Crystal & System & Functional & Remark & Result \\
\hline
substitutional C on Si sites at the MoSi2(110)/TiN(111) interface (tetragonal MoSi2, N-terminated TiN) & one impurity atom per 0.71 nm², near-coincidence match of 4:9 surface cells, in-plane rotation 0.1°, misfit accommodated by straining TiN 0.9% and 0.6% & RPBE & the same calculation in r2SCAN missed its lab check; an idealized interface, with no sites tried inside the TiN; the fracture surfaces are metastable & Rice-Wang change in cleavage work per impurity atom (negative when embrittling), impurity left on the TiN side of the cleaved interface 0.09 eV \\
N at the bcc W Σ17 (530)[001] symmetric tilt grain boundary & 1 solute atom per 0.88 nm² & RPBE & only its sign in r2SCAN was checked against measurements & change in ideal work of separation per segregant atom, Rice-Wang thermodynamic model, segregant at its most favourable site on either fracture surface (negative if embrittling) -1.41 eV \\
chlorine substituting for cobalt at the coincidence interface of B20-structure CoSi(001) with ruthenium (0001) & 1 solute per 0.96 nm², 5:15 surface unit cell match, twist angle 11.6°, Ru strain 2.5% and -1.4% & RPBE & the same calculation in r2SCAN missed its lab check; an idealized interface, with no sites tried inside the Ru; the interface was relaxed in a higher electronic state; the host has moments that may be an artifact; the conductor would break within itself first & Rice-Wang change in work of separation per solute atom, solute on the Ru fracture surface (negative if embrittling) -4.84 eV \\
Co at the Σ3 (112)[1-10] symmetric tilt grain boundary in fcc Rh & one solute atom per 0.71 nm² & PBEsol & only its sign in r2SCAN was checked against measurements & Rice-Wang ΔW_sep per solute, no solute migration to a better surface site after cleavage (< 0 embrittling) 0.05 eV \\
titanium impurity at the CSL Σ9 (114)[1-10] symmetric tilt boundary in fcc iridium & 1 solute atom per 1.25 nm² & RPBE & only its sign in r2SCAN was checked against measurements; the parted cell's thin grains changed as it relaxed & change in ideal work of separation per segregant atom, Rice-Wang thermodynamic model, segregant at its most favourable site on either fracture surface (negative if embrittling) -0.15 eV \\
Ni-segregated Ru(0001)/α-quartz SiO2(0001) coincidence interface, O-terminated & one impurity atom per 0.82 nm², near-coincidence match of 13:4 surface cells, in-plane rotation 13.9°, misfit accommodated by straining SiO2 -0.9% and -0.9% & PBEsol & the same calculation in r2SCAN missed its lab check; an idealized interface, with no sites tried inside the SiO2; the fracture surfaces are metastable; the bare oxygen-rich face may have a lower form & Rice-Wang change in work of separation per solute atom, solute on the Ru fracture surface (negative if embrittling) -0.48 eV \\
Co on the Ni site at the (101) twin boundary in MnP-type NiSi & 1 solute atom per 1.01 nm² & RPBE & not checked against measurements; the fracture surfaces are metastable & change in ideal work of separation per segregant atom, Rice-Wang thermodynamic model, segregant at its most favourable site on either fracture surface (negative if embrittling) -0.05 eV \\
Mn substituting for Co at the Σ5 (310)[001] symmetric tilt grain boundary in fluorite CoSi2 & one solute atom per 0.89 nm² & RPBE & not checked against measurements; the host has moments that may be an artifact; the fracture surfaces are metastable & change in ideal work of separation per segregant atom, Rice-Wang thermodynamic model, segregant at its most favourable site on either fracture surface (negative if embrittling) -0.37 eV \\